First-principles data

Task: estimate the SOGGA11 result for Sn substituting for In in SrHg2In2 (I4/mmm) (1 in 10) (remark: doubtful: it includes the strain energy of another functional's geometry).
Answer: substitution energy -0.07 eV

Task: estimate the HSE06 hybrid DFT result for Na_{Li} in lithium niobite (LiNbO2) (1 in 8) (remark: doubtful: it includes the strain energy of another functional's geometry).
Answer: substitution energy 1.04 eV

Task: estimate the DFT (PBEsol) result for C_{N} (site 8 of 8) in MoN8Ta2W5 (P1, No. 1) (1 in 16).
Answer: substitution energy 0.07 eV

Task: estimate the DFT (PBEsol) result for vanadium incorporated on the Mo sublattice in Ca2MoO6Sc (C2/m, No. 12) (1 in 4) (remark: doubtful).
Answer: substitution energy -1.71 eV

Task: estimate the optB88-vdW result for Ge substituting for Al (site 1 of 2) in MgZr12Al3 (P4/mmm) (1 in 6) (remark: doubtful: it includes the strain energy of another functional's geometry).
Answer: substitution energy -0.08 eV

Q: What does vdW-DF3-opt2 give for Zr substituting for Al in B2 RuAl (Pm-3m) (1 in 16)?
A: The substitution energy is -0.16 eV.

Task: estimate the r²SCAN+SOC result for Li_{Cu} (site 3 of 4) in ordered Mg0.75Zn0.25Cu2 (Cm, No. 8) (1 in 24) (remark: doubtful: it includes the strain energy of another functional's geometry).
Answer: substitution energy 0.25 eV

Task: estimate the PBEsol+D3(BJ) result for Ag_{Au} in AuBaGeZn2 (I4mm, No. 107) (1 in 5) (remark: doubtful: it includes the strain energy of another functional's geometry).
Answer: substitution energy 0.79 eV

Task: estimate the vdW-DF-C09 result for Pb substituting for Ge in alpha-PbO2-type GeO2 (Pbcn) (1 in 8) (remark: doubtful: it includes the strain energy of another functional's geometry).
Answer: substitution energy 3.46 eV

Q: What does r2SCAN meta-GGA give for Au_{Ag} in Ag3Te (Pm-3m, No. 221) (1 in 24)?
A: The substitution energy is 0.14 eV.

Q: What does optB88-vdW give for Zr_{Bi} (site 2 of 2) in Bi3Se4 (R-3m, No. 166) (1 in 12) (remark: doubtful: it includes the strain energy of another functional's geometry)?
A: The substitution energy is -1.75 eV.

Task: estimate the HSE06 hybrid DFT result for Mn_{Rh} in KRhTe2 (R3m, No. 160) (1 in 7) (remark: doubtful: it includes the strain energy of another functional's geometry).
Answer: substitution energy 0.65 eV

Q: What does r²SCAN-L give for Bi_{Te} (4-fold site) in Cd3Hg3Se2Te4 (P1, No. 1) (1 in 8) (remark: doubtful: it includes the strain energy of another functional's geometry)?
A: The substitution energy is 1.26 eV.

Q: What does r2SCAN meta-GGA give for C_{N} (site 1 of 6) in AlInN6Sc4 (Pmm2, No. 25) (1 in 24)?
A: The substitution energy is 3.83 eV.

Q: What does r²SCAN+SOC give for Br substituting for Cl in Cs2NbClI5 (I4mm) (1 in 4) (remark: doubtful: it includes the strain energy of another functional's geometry)?
A: The substitution energy is 0.37 eV.

Task: estimate the HSE06 hybrid DFT result for Sn_{Al} (next to 8 Al and 4 Ti) in Al4TaTi (I-4m2, No. 119) (1 in 16) (remark: doubtful: it includes the strain energy of another functional's geometry).
Answer: substitution energy 1.07 eV

Q: What does DFT (PBEsol) give for Au substituting for Cd in Ag2CdGeS4 (Pna21) (1 in 4)?
A: The substitution energy is 1.82 eV.

Q: What does DFT (PBEsol) give for Sn substituting for P (site 8 of 8) in MnP4 (Cc) (1 in 32)?
A: The substitution energy is 2.36 eV.

Q: What does DFT (PBEsol) give for In substituting for Sn in Au5Sn (R32) (1 in 4) (remark: doubtful)?
A: The substitution energy is -0.17 eV.

Task: estimate the MACE-MPA-0 (machine-learned potential) result for C_{N} in NZr6 (C2/m, No. 12) (1 in 4).
Answer: substitution energy 2.17 eV

Q: What does DFT (PBEsol) give for Co_{Ir} in CsCl-type AlIr (1 in 16)?
A: The substitution energy is 0.55 eV.

Task: estimate the DFT (PBEsol) result for Mn substituting for Fe in Fe3Te8 (R-3) (1 in 9).
Answer: substitution energy 0.12 eV

Q: What does DFT-LDA give for Mn_{Ge} in trigonal GST147 (1 in 4) (remark: doubtful: it includes the strain energy of another functional's geometry)?
A: The substitution energy is 0.88 eV.

Q: What does HSE06 hybrid DFT give for Cd substituting for Hf in HfNi2Si2 (I4/mmm) (1 in 5) (remark: doubtful: it includes the strain energy of another functional's geometry)?
A: The substitution energy is 3.59 eV.